DFT results

Sb4Se3Te3, free-standing 2D crystal, +0.75% uniaxial strain along a shortest lattice vector
functional: PBE
ionisation energy: 5.2 eV

Bi5SbSeTe8, free-standing 2D crystal, -2% biaxial strain in its plane
functional: revPBE+D3(BJ)
ionisation energy: 5.1 eV

SnSb2Te4, sheet, +6% uniaxial strain in its plane, at right angles to a shortest lattice vector, other dimensions held
functional: PBEsol
ionisation energy: 5.0 eV

GeSSe, sheet, +3% biaxial strain in its plane
functional: HSE06
remark: doubtful
ionisation energy: 6.9 eV